Q: What does HISS give for Si on C's site near the interface of nitrided SiO2 on the polar faces of 4H-SiC (0.7 Å into the 4H-SiC from interface 1, the Si face, (0001), of 4H-SiC against nitrided SiO2, at a site bonded to 4 Si) (remark: one site in one model; one charge is only metastable; includes a wider rearrangement of the stack; its rebonding leaves an atom further out short of a bond; the same calculation in HSE06 missed its lab check)?
A: The defect level (+3/+2) above EV of 4H-SiC is -0.23 eV.